First-principles data

IGZO (InGaZnO<sub>4</sub>) (space group P2/m, no. 10), defect pair of substitutional Al on the Ga site and the O vacancy, ordered cations, at the O site with nearest neighbours 1 Ga + 3 In (d<sub>avg</sub> = 2.15 Å), spin moment 0 μB in the +2 charge state and 1 μB in the +1 charge state | HSE06 (remark: one charge is never the lowest (negative U); the pair isn't bound at some charges; from an extrapolated curve; such barriers missed their lab check, and real ones can be far lower) | classical capture barrier from the configuration-coordinate curves (electron capture at charge +2) 0.12 eV | Marcus capture barrier (electron capture at charge +2) 0.14 eV | Marcus capture barrier (hole capture at charge +1) 1.26 eV
monoclinic zirconia (space group P2<sub>1</sub>/c, no. 14), interstitial H, spin magnetic moments of 0 and 1 μB in charge states +1 and 0, respectively | DD-r²SCAN (remark: one charge is never the lowest (negative U); from an extrapolated curve; such barriers missed their lab check, and real ones can be far lower) | classical capture barrier from the configuration-coordinate curves (electron capture at charge +1) 0.01 eV | Marcus capture barrier (electron capture at charge +1) 0.03 eV
monoclinic HfO2 (space group P21/c), As on O's site, on the O site with 4 Hf neighbours at a mean 2.20 Å, net spin 0 μB at charge +3 and 1 μB at charge +2, in a metastable form at charge +2 | r2SCAN (remark: it has rearranged away from the named sites; one charge is never the lowest (negative U); the host also self-traps holes; such barriers missed their lab check, and real ones can be far lower) | classical capture barrier from the configuration-coordinate curves (hole capture at charge +2) 0.25 eV
diamond cubic silicon, defect pair of substitutional Ga and interstitial C, μ<sub>tot</sub>(q = +1) = 0 μB, μ<sub>tot</sub>(q = 0) = 1 μB, q = 0 in a metastable atomic configuration | DD-r²SCAN (remark: it has rearranged away from the named sites; one vibration describes it poorly; from an extrapolated curve; such barriers missed their lab check, and real ones can be far lower) | classical capture barrier from the configuration-coordinate curves (electron capture at charge +1) 0.01 eV | Marcus capture barrier (electron capture at charge +1) 0.01 eV